First-principles data

crystal; symmetry; method; enthalpy of formation [eV atom⁻¹]
TaLu2AsO8; Cm, #8; revPBE; -2.57